Calculated properties

crystal & symmetry & system & functional & remark & result & lab value \\
\hline
diamond (carbon) & - & -2% isotropic strain within the (001) plane & DFT-LDA & without LO-TO splitting & highest phonon wavenumber at q = 0 (without LO–TO splitting) 1384 cm-1 & unstrained C (diamond, Fd-3m): highest zone-centre phonon = 1331 cm⁻¹ (Raman) \\
orthorhombic YSc$_2$In$_2$N$_5$ & Immm, orthorhombic & +0.8% isotropic strain within the (001) plane & DFT (PBE) & - & longest center-to-vertex distance in the N coordination polyhedron 2.411 Å; out-of-plane strain normal to (001) -0.420 % & - \\